Computed values

crystal; symmetry; case; theory; remark; result
SiC; P63mc; Mg on Si's site at the C core of the Frank partial of vacancy type, 4H polytype, Burgers vector 1/4[0001], line along ⟨11-20⟩, fault plane (0001), lowest core structure found, one defect per 12.3 Å of line; r²SCAN; not checked against measurements; "ε(+1/0) − E_VBM,bulk at the core 0.92 eV; ε(0/-1) − E_VBM,bulk at the core 1.16 eV; charge transition level ε(+1/0) in the bulk, relative to the VBM 0.06 eV; charge transition level ε(0/-1) in the bulk, relative to the VBM 0.43 eV; charge transition level ε(-1/-2) in the bulk, relative to the VBM 0.89 eV"
AlN; P63mc; interstitial H at the threading edge (a-type) dislocation, Burgers vector 1/3⟨11-20⟩, line along [0001], glide plane (1-100), core structure: 4 ring, one defect per 10.0 Å of line; r²SCAN; not checked against measurements; "ε(+1/-1) − E_VBM,bulk at the core 2.30 eV; charge transition level ε(+1/-1) in the bulk, relative to the VBM 2.61 eV"